Relaxed structures from a DFT study of randomly placed Cu atoms on Ni sites in NiAl (Pm-3m); 25.0 per 100 lattice sites, or 50% of the Ni sites

They can include metastable forms, forms that only their symmetry keeps from distorting, and reference structures, such as a clean host or a free molecule. Many lattices were held, and may come from another functional. Learned potentials proposed many of the starting structures, and made any amorphous part.

A periodic cell (106 Al, 53 Cu and 53 Ni atoms), relaxed in PBEsol with the lattice free:
212
Lattice="-0.0082 -11.5734 5.7944 2.9076 -5.807 -11.6336 14.5191 2.9062 2.9024" pbc="T T T"
Al 4.348 -7.308 -10.137
Ni 8.718 -5.79 -8.756
Ni 2.899 -11.608 -8.698
Ni 2.895 -8.719 -8.732
Ni 5.814 -8.712 -8.71
Ni 2.921 -5.788 -8.743
Cu 5.795 -5.81 -8.716
Cu 11.637 -5.823 -8.746
Cu 17.416 -2.896 -8.702
Al 4.321 -13.055 -7.305
Al 4.303 -10.102 -7.312
Al 7.278 -10.144 -7.271
Al 10.13 -7.259 -7.28
Al 4.305 -7.24 -7.277
Al 7.25 -7.245 -7.279
Al 7.217 -4.357 -7.271
Al 10.16 -4.352 -7.285
Al 13.095 -4.345 -7.253
Al 10.125 -10.188 -7.234
Al 13.152 -7.263 -7.248
Al 15.999 -4.364 -7.213
Al 4.339 -4.337 -7.248
Ni 5.77 -14.495 -5.856
Ni 11.631 -11.582 -5.876
Ni 11.612 -2.939 -5.863
Cu 2.882 -14.494 -5.838
Cu 2.884 -11.599 -5.822
Cu 5.782 -11.591 -5.824
Ni 8.653 -11.591 -5.815
Ni 2.898 -8.699 -5.82
Cu 5.805 -8.677 -5.846
Ni 8.71 -8.685 -5.826
Cu 11.628 -8.701 -5.84
Ni 14.521 -8.692 -5.798
Ni 2.881 -5.79 -5.849
Ni 5.814 -5.823 -5.832
Cu 8.717 -5.797 -5.824
Cu 11.619 -5.818 -5.82
Ni 14.518 -5.776 -5.819
Ni 2.89 -2.897 -5.779
Ni 5.828 -2.926 -5.807
Cu 8.713 -2.896 -5.82
Cu 14.538 -2.883 -5.81
Al 7.231 -15.89 -4.378
Al 10.139 -15.907 -4.383
Al 4.364 -13.087 -4.36
Al 7.243 -13.072 -4.417
Al 10.169 -12.984 -4.43
Al 13.096 -12.957 -4.405
Al 10.155 -10.164 -4.403
Al 13.117 -10.183 -4.369
Al 4.311 -10.092 -4.375
Al 7.3 -10.108 -4.386
Al 15.932 -10.133 -4.409
Al 10.118 -7.286 -4.351
Al 13.154 -7.259 -4.36
Al 4.328 -7.218 -4.407
Al 7.267 -7.222 -4.355
Al 15.951 -7.22 -4.385
Al 1.436 -4.361 -4.381
Al 4.371 -4.389 -4.442
Al 7.239 -4.38 -4.357
Al 16.012 -4.382 -4.371
Al 13.077 -4.341 -4.377
Al 10.197 -1.463 -4.389
Al 13.021 -1.457 -4.418
Al 16.04 -1.432 -4.384
Al 4.35 -15.89 -4.325
Al 10.17 -4.297 -4.341
Ni 11.601 -11.591 -2.961
Cu 11.625 -5.803 -2.955
Ni 5.826 -14.455 -2.915
Cu 8.7 -14.454 -2.913
Ni 2.915 -14.447 -2.916
Cu 11.637 -14.449 -2.929
Cu 14.551 -14.447 -2.937
Cu 2.892 -11.599 -2.927
Cu 5.78 -11.574 -2.924
Cu 8.705 -11.601 -2.921
Ni 14.552 -11.614 -2.915
Ni 2.893 -8.682 -2.918
Cu 5.8 -8.676 -2.907
Ni 8.711 -8.711 -2.905
Cu 11.633 -8.729 -2.938
Ni 14.541 -8.699 -2.893
Cu 2.887 -5.795 -2.939
Ni 5.768 -5.806 -2.907
Ni 8.757 -5.778 -2.938
Ni 14.5 -5.765 -2.927
Cu 2.907 -2.912 -2.936
Cu 5.787 -2.915 -2.913
Ni 8.702 -2.869 -2.93
Ni 11.646 -2.882 -2.947
Cu 14.515 -2.891 -2.943
Al 13.055 -12.962 -1.467
Al 10.184 -10.15 -1.466
Al 13.075 -10.178 -1.49
Al 15.921 -10.173 -1.47
Al 1.472 -10.08 -1.468
Al 4.291 -7.232 -1.465
Al 7.294 -7.207 -1.536
Al 10.177 -7.242 -1.488
Al 13.076 -7.234 -1.483
Al 15.954 -7.186 -1.517
Al 7.295 -4.375 -1.545
Al 15.984 -4.352 -1.505
Al 10.193 -4.322 -1.508
Al 13.051 -4.319 -1.46
Al 1.411 -1.485 -1.47
Al 7.283 -1.462 -1.489
Al 10.213 -1.496 -1.48
Al 4.369 -13.095 -1.443
Al 7.214 -13.016 -1.426
Al 10.194 -12.981 -1.441
Al 15.972 -12.982 -1.423
Al 7.284 -10.154 -1.448
Al 4.317 -10.101 -1.449
Al 1.448 -7.207 -1.437
Al 1.415 -4.372 -1.436
Al 4.304 -4.378 -1.448
Al 4.313 -1.476 -1.433
Al 13.058 -1.476 -1.407
Ni 11.622 -8.667 -0.072
Ni 11.602 -5.786 -0.056
Cu 2.885 -11.59 -0.008
Ni 8.71 -11.572 0.014
Ni 11.601 -11.56 -0.034
Ni 14.499 -11.586 0.024
Ni 5.769 -11.547 -0.032
Ni 2.885 -8.653 0.007
Cu 5.822 -8.653 -0.034
Cu 8.715 -8.652 -0.012
Cu 14.533 -8.669 -0.015
Ni 2.884 -5.787 0.014
Cu 5.812 -5.781 -0.033
Cu 8.743 -5.78 0.004
Cu 14.515 -5.744 -0.015
Ni 2.889 -2.897 -0.007
Cu 5.819 -2.917 -0.019
Cu 8.701 -2.925 0.013
Ni 11.596 -2.919 -0.038
Ni 14.553 -2.914 -0.023
Cu 2.86 0.011 -0.008
Cu 5.791 -0.005 0.013
Cu 8.736 -0.001 -0.015
Ni 11.602 -0.014 -0.01
Ni 14.517 -0.025 -0.016
Al 1.401 -13.054 1.441
Al 4.372 -13.055 1.364
Al 7.243 -13.019 1.391
Al 15.979 -10.184 1.423
Al 1.413 -10.097 1.443
Al 4.353 -10.09 1.407
Al 7.242 -10.146 1.417
Al 10.209 -10.116 1.391
Al 13.019 -10.115 1.378
Al 1.4 -7.196 1.424
Al 4.335 -7.218 1.442
Al 10.256 -7.232 1.441
Al 12.997 -7.218 1.415
Al 4.285 -4.344 1.447
Al 13.036 -4.29 1.436
Al 10.247 -1.474 1.423
Al 13.073 -1.497 1.395
Al 10.216 1.461 1.428
Al 13.083 1.451 1.372
Al 7.234 -7.226 1.489
Al 7.251 -4.37 1.485
Al 10.267 -4.351 1.453
Al 1.425 -4.349 1.452
Al 4.307 -1.467 1.475
Al 7.245 -1.437 1.468
Cu 2.906 -11.579 2.881
Cu 5.746 -11.569 2.891
Cu 8.732 -11.571 2.881
Cu 11.636 -11.571 2.899
Cu 14.466 -11.583 2.86
Cu 2.896 -8.665 2.881
Ni 5.809 -8.683 2.872
Cu 8.737 -8.667 2.899
Ni 11.639 -8.694 2.89
Cu 14.489 -8.67 2.859
Cu 2.897 -5.777 2.932
Ni 5.774 -5.778 2.882
Cu 8.749 -5.785 2.93
Ni 11.654 -5.781 2.899
Cu 14.464 -5.774 2.886
Cu 5.789 -2.908 2.9
Cu 8.754 -2.892 2.914
Ni 11.622 -2.865 2.915
Ni 14.485 -2.873 2.89
Cu 11.663 0.006 2.904
Cu 14.469 -0.007 2.892
Al 1.406 -10.109 4.316
Al 7.226 -10.083 4.333
Al 10.234 -10.099 4.348
Al 4.35 -10.057 4.367
Al 13.052 -10.103 4.394
Al 4.393 -7.252 4.363
Al 7.196 -7.198 4.367
Al 10.245 -7.206 4.362
Al 13.034 -7.231 4.377
Al 10.248 -4.352 4.376
Al 13.054 -4.297 4.368
Al 13.077 -1.489 4.41
Ni 5.82 -8.685 5.815
Cu 8.722 -8.656 5.78
Ni 11.603 -8.667 5.826
Ni 14.546 -8.662 5.777
Ni 11.644 -5.77 5.791
Ni 14.502 -5.761 5.774
Al 13.06 -7.201 7.186

A periodic cell (106 Al, 53 Cu and 53 Ni atoms), relaxed in PBEsol with the lattice free:
212
Lattice="-2.905 5.8092 -11.6156 2.9113 -11.6188 -5.8096 -14.4791 -2.8847 -0.0014" pbc="T T T"
Al -10.129 -7.259 -15.973
Al -7.207 -7.272 -15.992
Al -4.388 -7.269 -15.976
Al -7.268 -4.368 -15.995
Al -4.356 -4.399 -15.969
Al -1.452 -4.349 -15.972
Al -12.998 -7.223 -15.921
Ni -11.565 -8.703 -14.499
Cu -8.674 -8.711 -14.514
Ni -14.512 -5.802 -14.545
Cu -11.545 -5.763 -14.488
Cu -8.669 -5.823 -14.526
Ni -5.817 -5.792 -14.519
Cu -2.896 -5.837 -14.506
Cu 0.026 -5.797 -14.518
Cu -14.446 -2.899 -14.509
Ni -11.548 -2.914 -14.504
Cu -8.694 -2.875 -14.505
Cu -5.794 -2.883 -14.526
Cu -2.897 -2.865 -14.523
Al -10.119 -10.16 -13.055
Al -4.399 -7.266 -13.08
Al -13.053 -4.373 -13.051
Al -7.259 -4.357 -13.061
Al -4.351 -4.381 -13.077
Al -15.913 -1.485 -13.078
Al -13.01 -1.438 -13.09
Al -10.135 -1.412 -13.052
Al -7.272 -1.373 -13.062
Al -4.348 -1.356 -13.07
Al -7.299 1.414 -13.082
Al -4.356 1.379 -13.075
Al -13.02 -10.152 -13.048
Al -10.12 -7.253 -13.025
Al -7.211 -7.285 -13.04
Al -13.039 -7.213 -13.045
Al -1.412 -7.233 -13.011
Al -10.114 -4.335 -13.024
Al -1.414 -4.349 -13.026
Al -1.424 -1.427 -13.044
Cu -14.468 0.016 -11.651
Cu -11.573 -8.692 -11.606
Ni -8.692 -8.71 -11.625
Ni -5.745 -8.704 -11.587
Cu -2.9 -8.693 -11.628
Ni -0.031 -8.726 -11.612
Ni -14.5 -5.787 -11.618
Ni -11.561 -5.805 -11.632
Ni -8.659 -5.813 -11.631
Cu -5.797 -5.798 -11.598
Ni -2.922 -5.816 -11.648
Ni 0.03 -5.795 -11.604
Ni -14.452 -2.887 -11.596
Cu -11.607 -2.888 -11.627
Ni -8.656 -2.879 -11.615
Cu -5.789 -2.871 -11.626
Cu -2.929 -2.887 -11.631
Ni -8.722 0.016 -11.619
Ni -5.813 0.012 -11.613
Ni -2.866 0.036 -11.603
Ni -11.617 0.059 -11.612
Cu -17.34 2.916 -11.623
Cu -14.506 2.938 -11.644
Cu -11.608 2.902 -11.649
Ni -8.681 2.926 -11.638
Cu -5.813 2.909 -11.64
Cu -2.889 2.897 -11.617
Al -13.048 -10.162 -10.192
Al -7.257 -7.319 -10.184
Al -13.02 -7.189 -10.197
Al -10.1 -7.224 -10.177
Al -1.448 -7.203 -10.195
Al -13.027 -4.388 -10.195
Al -10.128 -4.391 -10.21
Al -1.469 -4.365 -10.188
Al -7.28 -4.339 -10.192
Al -15.888 -1.459 -10.172
Al -1.438 -1.452 -10.198
Al -13.038 -1.412 -10.17
Al -10.133 -1.418 -10.24
Al -7.249 -1.39 -10.2
Al -4.35 -1.394 -10.167
Al -7.28 1.447 -10.193
Al -4.381 1.396 -10.183
Al -10.107 1.477 -10.216
Al -4.365 4.367 -10.177
Al -10.05 -10.167 -10.141
Al -7.242 -10.126 -10.128
Al -4.374 -10.148 -10.116
Al -4.336 -7.244 -10.15
Al -4.287 -4.366 -10.137
Al -13.058 1.45 -10.137
Al -15.876 1.457 -10.116
Cu -11.57 -8.699 -8.753
Ni -11.612 -11.601 -8.737
Ni -8.652 -11.587 -8.707
Ni -5.777 -11.618 -8.743
Ni -8.688 -8.661 -8.699
Ni -5.768 -8.657 -8.719
Cu -2.87 -8.697 -8.685
Cu 0 -8.695 -8.702
Ni -11.564 -5.773 -8.717
Cu -8.67 -5.801 -8.677
Cu -5.839 -5.794 -8.709
Ni -2.893 -5.807 -8.721
Cu 0.024 -5.772 -8.71
Cu -14.437 -2.886 -8.689
Cu -11.558 -2.905 -8.733
Cu -8.731 -2.882 -8.722
Cu -5.776 -2.883 -8.735
Ni -2.89 -2.874 -8.721
Cu -0.014 -2.915 -8.678
Ni -14.497 -0.008 -8.667
Cu -11.551 0.014 -8.708
Cu -8.716 -0.005 -8.69
Ni -5.838 0.018 -8.693
Cu -2.886 -0.004 -8.709
Ni -8.716 2.905 -8.723
Cu -5.786 2.897 -8.709
Cu -2.9 2.883 -8.715
Al -10.097 -13.007 -7.343
Al -4.407 -10.185 -7.287
Al -1.455 -10.203 -7.258
Al 1.47 -10.153 -7.265
Al -10.089 -10.131 -7.3
Al -7.197 -10.129 -7.298
Al -1.5 -4.378 -7.258
Al -4.349 -1.443 -7.259
Al -7.282 1.481 -7.273
Al -12.995 -10.129 -7.248
Al -10.138 -7.269 -7.24
Al -7.218 -7.325 -7.228
Al -12.959 -7.237 -7.231
Al -4.368 -7.22 -7.244
Al -1.465 -7.182 -7.241
Al -12.977 -4.353 -7.213
Al -10.165 -4.353 -7.206
Al -4.333 -4.367 -7.245
Al -7.227 -4.307 -7.204
Al -10.153 -1.457 -7.181
Al -7.238 -1.468 -7.234
Al -13.014 -1.435 -7.21
Al -1.462 -1.436 -7.234
Al -4.342 1.422 -7.24
Al -1.444 1.443 -7.201
Al -10.13 1.508 -7.196
Cu -11.537 -11.591 -5.8
Cu -8.643 -11.608 -5.84
Ni -5.807 -11.643 -5.807
Cu -2.919 -11.623 -5.831
Ni 0.036 -11.614 -5.816
Ni -11.552 -8.74 -5.829
Ni -8.688 -8.726 -5.812
Ni -5.729 -8.721 -5.817
Cu -2.896 -8.691 -5.8
Cu -0.034 -8.715 -5.806
Ni -11.555 -5.825 -5.783
Cu -8.668 -5.787 -5.801
Ni -5.83 -5.789 -5.835
Ni -2.924 -5.804 -5.808
Ni 0.038 -5.791 -5.842
Ni -14.456 -2.904 -5.795
Ni -11.584 -2.873 -5.806
Ni -8.688 -2.895 -5.794
Ni -5.767 -2.879 -5.819
Cu -2.923 -2.906 -5.778
Cu 0.005 -2.927 -5.798
Cu -14.454 0.019 -5.781
Ni -11.558 0.035 -5.807
Cu -8.699 0.003 -5.767
Cu -5.831 0.002 -5.798
Ni -2.908 0 -5.791
Al -7.215 -10.114 -4.407
Al -12.985 -7.282 -4.384
Al -10.121 -7.279 -4.378
Al -7.218 -7.281 -4.394
Al -4.376 -7.19 -4.38
Al -1.447 -7.17 -4.359
Al 1.46 -7.217 -4.364
Al -4.405 -4.395 -4.358
Al -1.449 -4.438 -4.368
Al -12.957 -4.333 -4.381
Al -10.163 -4.31 -4.356
Al -7.197 -4.302 -4.352
Al -12.969 -1.423 -4.358
Al -1.443 -1.425 -4.391
Al -4.347 1.445 -4.374
Al -1.451 1.455 -4.399
Al -10.1 -10.121 -4.349
Al -10.153 -1.46 -4.328
Al -7.249 -1.495 -4.31
Al -4.399 -1.451 -4.349
Ni -11.592 -5.829 -2.925
Cu -8.659 -5.804 -2.939
Ni -5.826 -5.828 -2.926
Ni -2.925 -5.799 -2.915
Ni 0.031 -5.808 -2.907
Cu -14.463 -2.868 -2.938
Ni -11.59 -2.896 -2.884
Ni -8.692 -2.927 -2.915
Ni -5.76 -2.897 -2.897
Cu -2.893 -2.931 -2.916
Cu 0.002 -2.946 -2.931
Ni -5.799 0.041 -2.918
Cu -2.909 -0.005 -2.907
Al -12.991 -4.361 -1.519
Al -10.125 -4.351 -1.519
Al -7.201 -4.342 -1.473
Al -7.252 -1.453 -1.51
Al -4.393 -1.453 -1.465
Al -10.102 -1.421 -1.533
Al -1.455 -1.447 -1.457

A periodic cell (106 Al, 53 Cu and 53 Ni atoms), relaxed in PBEsol with the lattice free:
212
Lattice="0.002 -5.8129 11.5896 -8.7207 8.7238 5.7953 -11.6171 -8.714 -2.8968" pbc="T T T"
Al -13.056 -7.183 -1.422
Al -10.212 -7.207 -1.428
Cu -11.632 -8.738 0.004
Ni -14.567 -5.814 -0.006
Ni -11.61 -5.757 0.017
Cu -8.697 -5.812 0.015
Ni -8.724 -2.886 -0.008
Cu -5.786 -2.921 0.004
Cu -0.016 -0.009 0.026
Al -13.053 -7.216 1.43
Al -13.102 -4.379 1.41
Al -10.123 -4.352 1.436
Al -7.24 -1.484 1.433
Al -4.368 -1.476 1.434
Al -4.372 1.451 1.447
Al -10.172 -7.257 1.481
Al -15.999 -4.356 1.473
Al -7.231 -4.377 1.476
Al -4.375 -4.382 1.486
Al -10.16 -1.462 1.469
Al -1.442 -1.531 1.453
Al -13.09 -1.387 1.464
Ni -11.658 -8.686 2.863
Ni -8.728 -8.701 2.877
Cu -11.6 -5.76 2.895
Ni -8.752 -5.792 2.916
Ni -5.803 -5.782 2.892
Ni -17.402 -2.902 2.893
Cu -14.512 -2.887 2.915
Cu -11.652 -2.896 2.917
Cu -8.676 -2.904 2.924
Ni -5.818 -2.881 2.923
Cu -2.931 -2.917 2.931
Cu -17.467 0.038 2.926
Ni -14.531 0.004 2.914
Ni -11.589 -0.008 2.892
Cu -8.718 0.01 2.915
Cu -5.815 -0.032 2.908
Cu -2.89 0.014 2.909
Ni -8.702 2.911 2.901
Cu -5.838 2.939 2.894
Cu -14.534 -5.792 2.955
Al -13.016 -10.196 4.327
Al -10.226 -10.151 4.303
Al -10.168 -7.306 4.298
Al -7.238 -7.238 4.275
Al -7.227 -4.389 4.343
Al -15.996 -1.458 4.343
Al -13.043 -7.279 4.364
Al -13.071 -4.355 4.413
Al -4.353 -4.411 4.36
Al -16.037 -4.347 4.376
Al -10.139 -4.317 4.385
Al -18.889 -1.537 4.355
Al -7.264 -1.453 4.414
Al -4.378 -1.478 4.378
Al -1.415 -1.53 4.392
Al -13.035 -1.387 4.373
Al -10.18 -1.431 4.427
Al -13.047 1.425 4.354
Al -10.171 1.437 4.365
Al -15.948 1.46 4.356
Al -7.266 1.469 4.397
Al -4.388 1.481 4.376
Al -13.044 4.371 4.375
Al -10.175 4.392 4.351
Al -7.275 4.37 4.401
Ni -11.599 -11.613 5.777
Cu -14.513 -8.692 5.799
Ni -11.608 -8.71 5.766
Cu -8.724 -8.717 5.792
Ni -5.829 -5.861 5.811
Ni -14.522 -5.834 5.785
Cu -11.579 -5.837 5.824
Cu -8.722 -5.842 5.779
Ni -17.421 -2.855 5.829
Cu -14.522 -2.892 5.831
Ni -11.638 -2.887 5.801
Ni -8.7 -2.906 5.811
Cu -5.8 -2.934 5.812
Ni -2.936 -2.9 5.823
Cu -17.464 0.006 5.801
Cu -14.532 0.036 5.821
Ni -11.612 0.036 5.817
Ni -8.715 0.014 5.776
Ni -5.811 0.03 5.788
Cu -2.874 -0.005 5.765
Ni -14.523 2.897 5.769
Cu -11.622 2.911 5.837
Cu -8.728 2.914 5.813
Ni -5.818 2.92 5.806
Ni -11.639 5.81 5.807
Ni -8.74 5.828 5.781
Al -13.015 -10.148 7.242
Al -16.013 -4.384 7.21
Al -13.044 -4.385 7.231
Al -7.255 -4.367 7.239
Al -4.333 -4.435 7.222
Al -1.45 -4.367 7.194
Al -10.151 -4.295 7.239
Al -13.016 -1.388 7.247
Al -10.137 -1.417 7.237
Al -7.307 -1.403 7.243
Al -4.38 -1.419 7.222
Al -10.234 -10.149 7.256
Al -16.018 -7.282 7.26
Al -13.048 -7.291 7.264
Al -10.196 -7.333 7.284
Al -7.25 -7.248 7.262
Al -4.304 -7.196 7.253
Al -18.914 -1.473 7.283
Al -16.004 -1.412 7.269
Al -10.162 1.423 7.293
Al -7.281 1.421 7.25
Al -15.956 1.492 7.314
Al -13.067 1.474 7.302
Al -4.41 1.453 7.253
Al -10.147 4.383 7.28
Al -7.266 4.402 7.255
Ni -11.613 -11.639 8.684
Cu -8.701 -11.621 8.659
Ni -8.678 -8.759 8.685
Ni -14.515 -8.728 8.691
Ni -11.646 -8.72 8.718
Cu -5.766 -8.722 8.667
Ni -17.448 -5.789 8.665
Cu -14.528 -5.807 8.651
Ni -11.576 -5.807 8.679
Cu -8.751 -5.811 8.683
Ni -5.808 -5.837 8.695
Ni -2.851 -5.8 8.722
Cu -17.425 -2.932 8.7
Cu -14.528 -2.903 8.69
Cu -11.626 -2.898 8.687
Ni -8.679 -2.909 8.697
Cu -5.815 -2.88 8.692
Cu -2.919 -2.903 8.669
Ni -14.513 -0.026 8.697
Ni -11.617 0.02 8.706
Ni -8.718 0.01 8.696
Ni -5.812 -0.007 8.678
Ni -11.592 2.937 8.68
Ni -8.706 2.921 8.658
Cu -5.856 2.885 8.7
Ni -8.706 5.817 8.713
Al -13.06 -10.184 10.113
Al -10.179 -10.152 10.112
Al -13.071 -7.259 10.091
Al -10.161 -7.324 10.092
Al -7.246 -7.28 10.128
Al -16.01 -7.239 10.102
Al -4.329 -7.244 10.127
Al -18.919 -4.385 10.117
Al -13.048 -4.394 10.138
Al -7.248 -4.382 10.104
Al -4.37 -4.423 10.105
Al -10.176 -4.325 10.114
Al -1.425 -4.326 10.108
Al -15.99 -1.398 10.099
Al -13.039 -1.415 10.117
Al -10.145 -1.414 10.104
Al -7.292 -1.371 10.115
Al -4.379 -1.383 10.143
Al -13.058 1.517 10.09
Al -10.141 1.495 10.107
Al -7.32 4.35 10.134
Al -7.269 -10.15 10.171
Al -16.014 -4.433 10.154
Al -7.302 1.438 10.151
Al -10.151 4.335 10.161
Cu -14.528 -8.682 11.577
Cu -11.619 -8.727 11.604
Ni -17.471 -5.826 11.603
Ni -14.522 -5.828 11.569
Cu -11.585 -5.815 11.567
Cu -8.712 -5.845 11.577
Ni -5.827 -5.797 11.588
Cu -2.869 -5.807 11.615
Cu -17.442 -2.888 11.576
Cu -14.505 -2.921 11.553
Ni -11.639 -2.919 11.582
Cu -8.722 -2.894 11.558
Cu -5.812 -2.91 11.558
Cu -2.929 -2.892 11.557
Cu -11.609 0.028 11.562
Ni -8.745 0.01 11.604
Ni -5.82 -0.008 11.597
Cu -14.512 0.051 11.571
Ni -11.611 2.913 11.563
Ni -8.72 2.888 11.586
Ni -8.714 5.78 11.605
Al -15.986 -7.219 13.042
Al -15.959 -4.419 13.007
Al -13.066 -4.405 13.04
Al -7.272 -4.357 13.038
Al -18.914 -4.333 13.003
Al -10.173 -4.333 13.048
Al -15.975 -1.435 13.03
Al -13.027 -1.447 13.013
Al -10.171 -1.44 13.025
Al -7.292 -1.421 13.005
Al -4.347 -1.417 13.017
Al -10.193 1.481 13.009
Al -7.257 1.477 12.963
Cu -14.515 -2.911 14.496
Cu -11.605 -2.902 14.471
Ni -11.647 0 14.481
Cu -8.716 0.004 14.473
Cu -5.821 0.023 14.485
Cu -8.728 2.878 14.495
Al -10.216 1.407 15.933
Al -7.258 1.431 15.968
